Formula, System, Theory, Remark, Result
clean anatase TiO2(001), "etch step NF3(g) → 2 F (each on 1 Ti) + NF (on 1 O), with the surface's Ti-O and Ti-O parted (NF3 breaking its N-F bond), surface unit cell of 1.28 nm²", RPBE//r2SCAN+rVV10, "not checked against measurements; the surface is metastable, as it has a lower form", "adsorption energy of the reactant in the initial state, negative when bound 0.23 eV; energy change from the separated reactants to the product -4.46 eV"
"Langmuir–Hinshelwood step TaBr5* + Al* → TaBr4* + AlBr* on Al-precovered (17.2 Al per nm²), Al-terminated Al3Ta(110)", 1.4 nm² surface supercell, RPBE//rev-vdW-DF2, the saddle has no imaginary mode on a rigid slab; the clean surface was searched harder than the layer, "transition-state destabilisation relative to the clean surface, both energies referenced to the gas (positive = less stable) 0.80 eV"